First-principles data

Formula  Method  Work of separation [J/m2]  Minimum atom–atom distance between film and substrate [Å]  Interface dipole Δ [eV]
I-42d AgGaS2(110) covered by Cc Cu2SiSe3(010)  r²SCAN+rVV10  1.18  2.18  0.378